Computed values

[GGA-PBEsol] RbCl₂ in I4/mmm, tetragonal, Se substitutional on Cl (6-fold site), 1 out of 20: net spin moment of the cell = 1 μB, largest spin moment on one atom = 0.394 μB
[r2SCAN+SOC] ordered Mg₀.₂Zn₀.₈O in R3m, rhombohedral, N substitutional on O (site 4 of 5), x_N = 20% (remark: doubtful: the moment doesn't fit the electron count, so bands are partly filled on this k-mesh): net spin moment of the cell = 0.512 μB, largest spin moment on one atom = 0.329 μB, largest orbital moment on one atom, in size = 0.001 μB
[GGA-PBEsol] In3Al3PSb5 in P3m1, neutral Sb-on-In antisite (next to 4 Sb), 36-atom cell (remark: doubtful): net spin moment of the cell = 0.105 μB, largest spin moment on one atom = 0.017 μB
[DFT-LDA] ordered Na₀.₅Li₀.₅SnBr₃ in R3, rhombohedral, neutral Na-on-Sn antisite (site 1 of 2), 30 atoms per supercell (remark: doubtful): net spin moment of the cell = 0.003 μB, largest spin moment on one atom = 0.001 μB
[GGA-PBEsol] BiNiLaBaO₆ in Cm, monoclinic, Ge substitutional on Bi, 1 out of 4 (remark: doubtful: the moment doesn't fit the electron count, so bands are partly filled on this k-mesh): net spin moment of the cell = 1.296 μB, largest spin moment on one atom = 0.665 μB
[DFT-LDA] CrLiRbO₄ in P6₃, hexagonal, Pt substitutional on Li, 1 out of 6: net spin moment of the cell = 1 μB, largest spin moment on one atom = 0.837 μB
[GGA-PBEsol] NiFe₃Zr₂ in R3̄m, rhombohedral, neutral Fe-on-Ni antisite, 24 atoms per supercell (remark: not the ground state; doubtful): net spin moment of the cell = 15.38 μB
[vdW-DF-cx] CdZn6S7 in R3m, neutral H interstitial, 42-atom cell (remark: doubtful: the moment doesn't fit the electron count, so bands are partly filled on this k-mesh): net spin moment of the cell = 0.875 μB, largest spin moment on one atom = 0.288 μB
[HSE12] Ti4AgCu3Al4 in Amm2, neutral Al-on-Ti antisite (next to 1 Ag, 5 Al, 6 Cu and 4 Ti), 36-atom cell (remark: doubtful): net spin moment of the cell = 16.26 μB
[r2SCAN+D4] Ga₆As₅Sb in P3m1, trigonal, neutral As vacancy (site 2 of 5), 36 atoms per supercell (remark: doubtful): net spin moment of the cell = 0.500 μB, largest spin moment on one atom = 0.064 μB
[GGA-PBEsol] AlGaNP in Pmn2₁, orthorhombic, neutral interstitial N, 32 atoms per supercell (remark: doubtful: the moment doesn't fit the electron count, so bands are partly filled on this k-mesh): net spin moment of the cell = 0.780 μB, largest spin moment on one atom = 0.108 μB
[rVV10] PtSn₄S₁₀ in P3̄m1, trigonal, Sb substitutional on S (site 3 of 5), 1 out of 30 (remark: doubtful: the moment doesn't fit the electron count, so bands are partly filled on this k-mesh): net spin moment of the cell = 0.750 μB, largest spin moment on one atom = 0.172 μB
[r²SCAN] InS in Pnnm, Ca substituting for In, 1 in 16: net spin moment of the cell = 1 μB, largest spin moment on one atom = 0.164 μB
[GGA-PBEsol] Bi₆TeO₁₂ in R3̄, rhombohedral, P substitutional on O (next to 1 Te), 1 out of 24: net spin moment of the cell = 1 μB, largest spin moment on one atom = 0.381 μB
[r²SCAN] CaSiF6 in R-3, neutral Ca vacancy, 32-atom cell: net spin moment of the cell = 2 μB, largest spin moment on one atom = 0.205 μB
[r²SCAN] GaFeCaO₄ in Cmcm, orthorhombic, neutral O vacancy (4-fold site), 28 atoms per supercell (remark: doubtful: the moment doesn't fit the electron count, so bands are partly filled on this k-mesh): net spin moment of the cell = 1.276 μB, largest spin moment on one atom = 3.826 μB